According to HSE06 on r2SCAN geometries, an O atom (bonded to 1 In and 2 Ga; 3.33 Å from the defect) at interstitial H (charge -1; as a hydroxyl; nearest metals In at 2.6 Å, In at 2.7 Å, Ga at 2.9 Å, Ga at 3.0 Å and Ga at 3.2 Å) in amorphous In-Ga oxide (In:Ga = 1:2) (remark: such values missed their lab check; a learned potential made the glass; metals trap two of the electrons, and in HSE06 such forms are almost never as stable as charge +1; includes a lasting rearrangement of the glass) has a quadrupole coupling C_Q of ¹⁷O of 5.23 MHz.
At the r²SCAN level, an O atom (bonded to 2 In and 2 Ga; 3.03 Å from the defect) at an O vacancy (charge +2; the missing O was bonded to 1 In and 2 Ga; nearest metals Ga at 2.1 Å, In at 2.4 Å, Ga at 2.6 Å, In at 3.3 Å and In at 3.3 Å) in amorphous In-Ga mixed oxide with a molar In-to-Ga ratio of 2:1 (remark: such values missed their lab check; a learned potential made the glass) shows a quadrupole coupling C_Q of ¹⁷O of 2.00 MHz and a field-gradient asymmetry η of 0.24.
According to r²SCAN, an O atom (bonded to 2 In and 1 Ga; 3.20 Å from the defect) at interstitial H (charge -1; as a hydroxyl; nearest metals In at 2.6 Å, In at 2.6 Å, In at 2.7 Å, Ga at 2.8 Å and In at 2.8 Å) in amorphous In-Ga-Zn oxide (In:Ga:Zn = 2:2:1) (remark: such values missed their lab check; a learned potential made the glass; it may ionize in a larger cell; metals trap two of the electrons, and in HSE06 such forms are almost never as stable as charge +1) has a quadrupole coupling C_Q of ¹⁷O of 3.59 MHz and a field-gradient asymmetry η of 0.21.
According to r²SCAN, an O atom (bonded to 2 In and 2 Zn; 3.57 Å from the defect) at interstitial H (charge -1; as a hydroxyl; nearest metals Zn at 2.5 Å, Zn at 2.5 Å, Zn at 2.6 Å, In at 2.6 Å and In at 2.6 Å) in amorphous In-Zn mixed oxide with a molar In-to-Zn ratio of 1:1 (remark: such values missed their lab check; a learned potential made the glass; metals trap two of the electrons, and in HSE06 such forms are almost never as stable as charge +1) has a quadrupole coupling C_Q of ¹⁷O of 3.18 MHz and a field-gradient asymmetry η of 0.21.